Computed values

With DFT-HSE06, we obtain for a neutral Si interstitial in U4Re7Si6 in Im-3m (34-atom cell, from the pure elements) (remark: doubtful: it includes the strain energy of another functional's geometry) an E_form of 3.5 eV.
With DFT-HSE06, we obtain for a neutral Gaᵢ center in InGa₅Sb₆ in R3, #146 (24 atoms per supercell, pure elements as reference) (remark: doubtful: it includes the strain energy of another functional's geometry) an E_form of 1.9 eV.